Formula & Case & Theory & Remark & Result \\
\hline
amorphous indium gallium zinc oxide with an atomic ratio of In:Ga:Zn = 3:2:1 & O atom (bonded to 3 In; 1.79 Å from the defect) at an O vacancy (charge +2; the missing O was bonded to 4 In; nearest metals In at 2.2 Å, In at 2.4 Å, In at 2.5 Å, In at 2.5 Å and In at 3.0 Å) & LAK on r2SCAN geometries & such values missed their lab check; a learned potential made the glass & ¹⁷O quadrupolar coupling constant C_Q 3.98 MHz \\
amorphous Ga-Zn oxide (Ga:Zn = 5:1) & O atom (bonded to 3 Ga; 2.90 Å from the defect) at an O vacancy holding one H (charge +1; as H on metal; the missing O was bonded to 2 Ga and 1 Zn; nearest metals Ga at 1.8 Å, Ga at 2.2 Å, Zn at 2.4 Å, Ga at 2.9 Å and Ga at 3.1 Å) & r²SCAN & such values missed their lab check; a learned potential made the glass & ¹⁷O quadrupolar coupling constant C_Q 6.10 MHz; quadrupole asymmetry parameter η 0.28 \\
amorphous In-Ga oxide (In:Ga = 1:2) & O atom (bonded to 1 In and 2 Ga; 3.69 Å from the defect) at an O vacancy holding two H (charge +2; as one H on metal and a hydroxyl; the missing O was bonded to 2 In and 1 Ga; nearest metals Ga at 1.9 Å, In at 2.3 Å, In at 2.4 Å, In at 3.4 Å and Ga at 3.5 Å) & r²SCAN & such values missed their lab check; a learned potential made the glass; includes a lasting rearrangement of the glass & ¹⁷O quadrupolar coupling constant C_Q 5.85 MHz; quadrupole asymmetry parameter η 0.43 \\
a-In-Ga-O (cation ratio In:Ga = 2:1) & O atom (bonded to 4 In; 2.29 Å from the defect) at an O vacancy (charge +2; the missing O was bonded to 2 In and 1 Ga; nearest metals Ga at 2.0 Å, In at 2.0 Å, In at 2.5 Å, In at 3.4 Å and In at 3.4 Å) & LAK on r2SCAN geometries & such values missed their lab check; a learned potential made the glass & ¹⁷O quadrupolar coupling constant C_Q -1.80 MHz \\
a-Ga-Zn-O (cation ratio Ga:Zn = 1:2) & O atom (bonded to 1 Ga and 2 Zn; 2.77 Å from the defect) at interstitial H (charge +1; as a hydroxyl; nearest metals Zn at 2.4 Å, Zn at 2.4 Å, Zn at 2.4 Å, Ga at 2.6 Å and Zn at 2.8 Å) & HSE06 on r2SCAN geometries & such values missed their lab check; a learned potential made the glass; includes a lasting rearrangement of the glass & ¹⁷O quadrupolar coupling constant C_Q 5.57 MHz \\
non-crystalline Ga$_{2}$O$_{3}$ & O atom (bonded to 2 Ga; to 3 Ga without the defect; 1.60 Å from the defect) at interstitial H (charge -1; as a hydroxyl; nearest metals Ga at 2.4 Å, Ga at 2.4 Å, Ga at 2.5 Å, Ga at 3.0 Å and Ga at 3.2 Å) & r²SCAN & such values missed their lab check; a learned potential made the glass; metals trap two of the electrons & ¹⁷O quadrupolar coupling constant C_Q 4.78 MHz; quadrupole asymmetry parameter η 0.59 \\
amorphous indium gallium zinc oxide with an atomic ratio of In:Ga:Zn = 1:4:1 & O atom (bonded to 2 Ga and 1 Zn at 1.81 to 1.95 Å), defect-free, melt-quenched sample 8 & r²SCAN & such values missed their lab check; a learned potential made the glass & ¹⁷O quadrupolar coupling constant C_Q 3.88 MHz; quadrupole asymmetry parameter η 0.89 \\
a-Ga-Zn-O (cation ratio Ga:Zn = 1:5) & O atom (bonded to 1 Ga and 3 Zn at 1.86 to 2.20 Å), defect-free, melt-quenched sample 5 & HSE06 on r2SCAN geometries & such values missed their lab check; a learned potential made the glass & ¹⁷O quadrupolar coupling constant C_Q -2.68 MHz \\
amorphous indium gallium zinc oxide with an atomic ratio of In:Ga:Zn = 1:1:2 & O atom (bonded to 1 In, 1 Ga and 2 Zn at 1.86 to 2.39 Å), defect-free, melt-quenched sample 7 & r²SCAN & such values missed their lab check; a learned potential made the glass & ¹⁷O quadrupolar coupling constant C_Q 2.70 MHz; quadrupole asymmetry parameter η 0.40 \\
a-In-Zn-O (cation ratio In:Zn = 1:2) & O atom (bonded to 1 In and 3 Zn; 3.02 Å from the defect) at an O vacancy holding one H (charge -1; as H on metal; the missing O was bonded to 4 Zn; nearest metals Zn at 1.8 Å, Zn at 1.8 Å, Zn at 2.0 Å, Zn at 2.1 Å and Zn at 2.9 Å) & HSE06 on r2SCAN geometries & such values missed their lab check; a learned potential made the glass; it may ionize in a larger cell; metals trap two of the electrons, and in HSE06 such forms are almost never as stable as charge +1 & ¹⁷O quadrupolar coupling constant C_Q 1.33 MHz \\
amorphous Ga-Zn oxide (Ga:Zn = 1:1) & O atom (bonded to 1 Ga and 2 Zn; 3.13 Å from the defect) at interstitial H (charge -1; as H on metal; nearest metals Zn at 1.6 Å, Ga at 2.1 Å, Ga at 2.4 Å, Zn at 3.0 Å and Zn at 3.1 Å) & HSE06 on r2SCAN geometries & such values missed their lab check; a learned potential made the glass; usually not the lowest form at this charge & ¹⁷O quadrupolar coupling constant C_Q 5.08 MHz \\
amorphous Ga-Zn oxide (Ga:Zn = 2:1) & O atom (bonded to 3 Ga and 1 Zn; to 2 Ga and 1 Zn without the defect; 2.79 Å from the defect) at an O vacancy holding one H (charge -1; as H on metal; the missing O was bonded to 3 Ga; nearest metals Ga at 1.2 Å, Ga at 1.8 Å, Ga at 2.8 Å, Ga at 2.9 Å and Zn at 3.5 Å) & LAK on r2SCAN geometries & such values missed their lab check; a learned potential made the glass; metals trap two of the electrons & ¹⁷O quadrupolar coupling constant C_Q -1.25 MHz \\